Calculations on Mn2GeBr6 (space group C2/m) with r2SCAN+rVV10 (remark: doubtful: differences from other cells or methods may come from unequal k-meshes, smearings or other settings) yield a hole mass (harmonic mean over directions) of 1.129 m_e.
With r2SCAN meta-GGA, we obtain for V4GaSiN2 (space group P-6m2) a density of states within about 0.4 eV of the Fermi level of 0.728 states/eV per atom.
Calculations on a Se_S^0 center (site 2 of 3) in TaMoS3Se (space group R3m) (24-atom cell) with HSE06+D3(BJ) (remark: doubtful: the cells may differ in a second way, such as a distortion that only some of them made, so their differences needn't come from the stated change) yield a density of states within about 0.4 eV of the Fermi level of 0.250 states/eV per atom.
When undoped YVO4 (I41/amd) is measured, the band gap is 3.5 eV (host of activated phosphor). With r2SCAN meta-GGA, we obtain for a Sc_V center in scheelite-type YVO4 (1 in 4) a calculated widest gap near the Fermi level of 1.940 eV and a calculated gap between filled and empty levels of 0.614 eV.